Computed values

NiGeS (space group #29) by r²SCAN -> static dielectric constant 33.4
Ba3Ti3O6(BO3)2 (space group #157) by r²SCAN -> static dielectric constant 27.5
NaLi3I4 (space group #166) by r2SCAN+rVV10 -> static dielectric constant 12.7
KBi2InO6 (space group #146) by r²SCAN -> static dielectric constant 20.0
bismuth selenobromide (BiSeBr) (space group #62) by r2SCAN+rVV10 -> static dielectric constant 33.4
lanthanum(III) tungstate (La2W3O12) (space group #15) by r²SCAN -> static dielectric constant 11.0
Mg2Al2Se5 (space group P-3m1) by r2SCAN+rVV10 -> static dielectric constant 9.4
K2BaBr4 (space group I-42d) by r2SCAN+rVV10 -> static dielectric constant 7.1
NaTlSe (space group #216) by r²SCAN -> static dielectric constant 83.1
CsZnPO4 (space group Pna21) by HSE -> static dielectric constant 7.7
stannous oxide (SnO) (space group #29) by r2SCAN+rVV10 -> static dielectric constant 11.6 [measured: SnO (tP4, P4/nmm): static permittivity 9.72]
LaMoBO6 (space group #4) by HSE -> static dielectric constant 15.0
sodium rhodanide (NaSCN) (space group #62) by r²SCAN -> static dielectric constant 4.7
KNa2PO4 (space group P-1) by r2SCAN+rVV10 -> static dielectric constant 6.5
KYO2 (space group #166) by r²SCAN -> static dielectric constant 13.2
hexagonal lanthanum oxysulfide by HSE -> static dielectric constant 15.5